DFT results

Sn occupying Si sites at the (211) twin boundary of C11b WSi2, substitutional at the most compressed Si site, one solute per 0.85 nm² / r2SCAN meta-GGA (remark: not checked against measurements) / segregation energy E_seg (zero: solute substituting in bulk WSi2, negative: bound) 0.79 eV